Simulation summary

SiSn [No. 69] by DFT-HSE06 → density of states within about 0.4 eV of the Fermi level 0.043 states/eV per atom
MnFeNi2 [P4/mmm], Zn substituting for Ni, 1 in 16 by DFT-PBEsol → density of states within about 0.4 eV of the Fermi level 0.996 states/eV per atom, net spin moment of the cell 0.000 μB, largest spin moment on one atom 2.807 μB
UGeTe [No. 139], niobium dopant on a uranium site, 25% Nb by DFT-r2SCAN → density of states within about 0.4 eV of the Fermi level 0.662 states/eV per atom, spin polarisation near the Fermi level 58.20 %, net spin moment of the cell 6.708 μB, largest spin moment on one atom 2.311 μB
HfNiP [No. 62], neutral nickel-site vacancy, 24-atom cell by DFT-HSE06 → density of states within about 0.4 eV of the Fermi level 0.327 states/eV per atom
W2Mo [C2/m] by vdW-DF-C09 → density of states within about 0.4 eV of the Fermi level 0.527 states/eV per atom
SnSi5CGe5 [Pmm2], neutral Si-on-Sn antisite, 48-atom cell by HSEsol → density of states within about 0.4 eV of the Fermi level 0.051 states/eV per atom
BaOs₄Sb₁₂ skutterudite, neutral antimony-site vacancy, 34-atom cell by DFT-PBEsol → density of states within about 0.4 eV of the Fermi level 0.546 states/eV per atom
TiNb₆Ga [No. 38] by N12 → density of states within about 0.4 eV of the Fermi level 1.077 states/eV per atom
HfRhPtAl [I-4m2] by r2SCAN+SOC → density of states within about 0.4 eV of the Fermi level 0.272 states/eV per atom
TiPtAl₅ [No. 123] by SCAN → density of states within about 0.4 eV of the Fermi level 0.452 states/eV per atom
Ti₂Ru₂NiAl [No. 156], neutral nickel-on-aluminum antisite, 36-atom cell by DFT-HSE06 → density of states within about 0.4 eV of the Fermi level 0.471 states/eV per atom
GaAl₃N₃As [No. 156], neutral arsenic-site vacancy, 32-atom cell by HISS → density of states within about 0.4 eV of the Fermi level 0.120 states/eV per atom
HfZr3Sb2As2 [P3m1] by DFT-r2SCAN → density of states within about 0.4 eV of the Fermi level 0.311 states/eV per atom
La8P3NS3 [R-3m] by DFT-HSE06 → density of states within about 0.4 eV of the Fermi level 0.442 states/eV per atom
K₃Pt₂O₄ [No. 63], neutral platinum-site vacancy (site 2 of 2), 36-atom cell by DFT-r2SCAN (remark: doubtful: the average over energy may be far from the value at the Fermi level itself, and can even change the other way) → density of states within about 0.4 eV of the Fermi level 0.602 states/eV per atom
Zr₂Ni₂Sn [No. 136], neutral nickel-site vacancy, 40-atom cell by DFT-r2SCAN → density of states within about 0.4 eV of the Fermi level 0.529 states/eV per atom